DFT results

compound  case  theory  remark  quadrupole coupling C_Q of ¹⁷O [MHz]  field-gradient asymmetry η
non-crystalline InGaZnO$_4$  O atom (bonded to 3 In and 1 Ga; 3.19 Å from the defect) at interstitial H (charge +1; as a hydroxyl; nearest metals Zn at 2.3 Å, Zn at 2.3 Å, Zn at 2.5 Å, In at 2.6 Å and Ga at 2.9 Å)  r²SCAN  such values missed their lab check; a learned potential made the glass  1.98  0.67